HfO2(-111) (monoclinic, clean surface), N atom (bonded to 3 F, and to Hf of the surface) of intact adsorbed NF3, coverage = 0.76/nm2 / HSE06 ΔSCF on r2SCAN+rVV10 geometries (remark: its lab check passed, but had no case like this; at best metastable, as a reacted form is lower; less sure, as electrons probably drifted into a level that the hole pulls down) / N 1s core-level binding energy (CLBE, from the surface's pre-adsorption vacuum level, aligned to one measured peak): 413.48 eV
bare Ge(100) slab with p(2×2) dimer buckling, N atom (bonded to 2 C and Zr) of intact adsorbed ZrCp(NMe2)3, coverage = 0.78/nm2 / HSE06 ΔSCF on r2SCAN+rVV10 geometries (remark: its lab check passed, but had no case like this; less sure, as electrons probably drifted into a level that the hole pulls down) / N 1s core-level binding energy (CLBE, from the surface's pre-adsorption vacuum level, aligned to one measured peak): 404.05 eV
clean (0001) surface of hexagonal La2O3, N atom (bonded to 2 C and Si, and to La of the surface) of intact adsorbed SiMe3(NMe2), coverage = 0.83/nm2 / HSE06 ΔSCF on r2SCAN+rVV10 geometries (remark: its lab check passed, but had no case like this; a little less sure, as it converged slowly) / N 1s core-level binding energy (CLBE, from the surface's pre-adsorption vacuum level, aligned to one measured peak): 403.63 eV
Ru(0001) with 1 ML of H in fcc sites, N atom (in C12H33HfN4, which has no bond to the surface; bonded to 2 C and Hf; one of 3 alike) of reacted Hf(NEtMe)4 (turned into C12H33HfN4 (with H from the slab, with no bond to the surface)), coverage = 0.63/nm2 / PBEsol ΔSCF on r2SCAN+rVV10 geometries (remark: its lab check passed, but had no case like this; other products may be lower; the hole is probably overscreened in this small cell) / N 1s binding energy (referenced to the Fermi level, calibrated to one measured line): 399.01 eV
clean anatase TiO2(101), N atom (bonded to 2 C and Si, and to Ti of the surface) of intact adsorbed SiMe3(NMe2), coverage = 0.86/nm2 / PBEsol ΔSCF on r2SCAN+rVV10 geometries (remark: its lab check passed, but had no case like this) / N 1s core-level binding energy (CLBE, from the surface's pre-adsorption vacuum level, aligned to one measured peak): 404.38 eV
(101) facet of SiO2 in the α-cristobalite phase capped with 4.9 F per nm², N atom (bonded to 2 C and Sn, and to Si of the surface) of intact adsorbed Sn(NMe2)4, coverage = 0.61/nm2 / HSE06 ΔSCF on r2SCAN+rVV10 geometries (remark: its lab check passed, but had no case like this) / N 1s core-level binding energy (CLBE, from the surface's pre-adsorption vacuum level, aligned to one measured peak): 405.51 eV
Al(111) (clean surface), N atom (bonded to 2 C and Zr) of intact adsorbed ZrCp(NMe2)3, coverage = 0.91/nm2 / RPBE ΔSCF on r2SCAN+rVV10 geometries (remark: its lab check passed, but had no case like this; partly dissociated, with a bond stretched by over 18%; the hole is probably overscreened in this small cell; a charge-transfer final state, so the main line may lie higher) / N 1s binding energy (referenced to the Fermi level, calibrated to one measured line): 398.30 eV
(0001) face of beta-Si3N4 bearing 6.0 NH2 and 6.0 NH species per square nanometre, N atom (in a molecule with no bond to the surface; bonded to 2 H and C; accepting an H bond from N, donating 2 H bonds to N) of intact adsorbed (3-aminopropyl)triethoxysilane, coverage = 0.67/nm2 / PBEsol ΔSCF on r2SCAN+rVV10 geometries (remark: its lab check passed, but had no case like this) / N 1s core-level binding energy (CLBE, from the surface's pre-adsorption vacuum level, aligned to one measured peak): 402.54 eV / ΔBE(N 1s) vs. the substrate peak: 1.99 eV
all-amorphous HfO2-on-InGa3Zn2O8 stack, added N atom (bonded to 1 Ga at 1.87 Å and 2 Hf at 1.98 to 2.06 Å; 0.8 Å into the amorphous HfO2 from the interface) at an O vacancy with 2 N in place of 2 O beside it (charge 0; 0.2 Å into the amorphous InGa3Zn2O8 from the interface) in a stack / r2SCAN ΔSCF on HSE06 geometries (remark: atoms' shifts narrowly missed their lab check; one small model of the interface; includes a wider rearrangement of the stack; atoms move off their sites) / core-level N 1s binding energy (on a scale that puts the mean O 1s line of the amorphous HfO2 at 531 eV, calibrated to one measured line of each element): 396.51 eV
clean TiN(100), surface N atom (bonded to 5 Ti, and to C of the adsorbate; level with the adsorbate-free surface's top heavy atom) beside intact adsorbed CF2, coverage = 0.86/nm2 / r2SCAN ΔSCF on r2SCAN+rVV10 geometries (remark: its lab check passed, but had no case like this) / N 1s binding energy (referenced to the Fermi level, calibrated to one measured line): 397.92 eV / ΔBE(N 1s) vs. the substrate peak: 0.70 eV / initial-state contribution to the N 1s core-level shift relative to the substrate peak: 0.22 eV / final-state component of the N 1s CLS (referenced to the substrate line): 0.48 eV
Cu(111) (clean surface), N atom (in NH2; bonded to 2 H, and to 2 Cu of the surface; one of 2 alike) of the adsorbed product of the step N2H4 → NH2* + NH2* (N2H4 dissociates at its N-N bond), coverage = 1.14/nm2 / RPBE ΔSCF on r2SCAN+rVV10 geometries (remark: the product may have lower forms) / N 1s binding energy (referenced to the Fermi level, calibrated to one measured line): 397.62 eV
clean InP(110), N atom (in N2, which has no bond to the surface; bonded to N; one of 2 alike) of reacted N2O (split into N2 (with no bond to the surface) and O (on P)), coverage = 0.68/nm2 / PBEsol ΔSCF on r2SCAN+rVV10 geometries (remark: its lab check passed, but had no case like this; other products may be lower; less sure, as electrons probably drifted into a level that the hole pulls down; a charge-transfer final state, so the main line may lie higher) / N 1s core-level binding energy (CLBE, from the surface's pre-adsorption vacuum level, aligned to one measured peak): 405.88 eV
bare AlN(10-10), N atom (bonded to 2 C and Hf) of intact adsorbed Hf(NMe2)4, coverage 0.59 per nm² / PBEsol ΔSCF on r2SCAN+rVV10 geometries (remark: its lab check passed, but had no case like this; partly dissociated, with a bond stretched by over 18%) / N 1s core-level binding energy (CLBE, from the surface's pre-adsorption vacuum level, aligned to one measured peak): 403.26 eV / ΔBE(N 1s) vs. the substrate peak: 1.91 eV
W(110) (clean surface), N atom (bonded to 2 C and Hf, and to W of the surface; one of 3 alike) of intact adsorbed Hf(NEtMe)4, coverage = 0.67/nm2 / RPBE ΔSCF on r2SCAN+rVV10 geometries (remark: its lab check passed, but had no case like this) / N 1s binding energy (referenced to the Fermi level, calibrated to one measured line): 398.66 eV
hydroxylated m-ZrO2(001) at a bridging OH coverage of 7.5 nm⁻², N atom (in C9H17N2Zr; bonded to 2 C and Zr, and to Zr of the surface) of the adsorbed product of the step O-H* + ZrCp(NMe2)3 → O-Zr(C5H5)(NMe2)2* + HNMe2, coverage = 0.93/nm2 / r2SCAN ΔSCF on r2SCAN+rVV10 geometries (remark: its lab check passed, but had no case like this; the product may have lower forms) / N 1s core-level binding energy (CLBE, from the surface's pre-adsorption vacuum level, aligned to one measured peak): 402.82 eV
bare Pd(111), N atom (in C6H18N3Ti; bonded to 2 C and Ti, and to Pd of the surface; one of 2 alike) of the adsorbed product of the step Ti(NMe2)4 → Ti(NMe2)3* + NMe2*, coverage 0.95 per nm² / r2SCAN ΔSCF on r2SCAN+rVV10 geometries (remark: its lab check passed, but had no case like this; the product may have lower forms) / N 1s binding energy (referenced to the Fermi level, calibrated to one measured line): 398.08 eV